Q: What does r2SCAN+rVV10 give for the band of the rock of CH3 bonded to C (2 modes per cell) at the reacting site after the step O-H* + SiMe3(NEt2) → O-SiMe2(NEt2)* + CH4 on amorphous SiO2 surface with 4.1 OH groups per nm² (1.5 nm² cell) (remark: not checked against measurements; one small patch, and a learned potential made the glass; the product may have lower forms)?
A: The integrated IR absorption intensity per cell, polarised along the surface normal is 15 km/mol.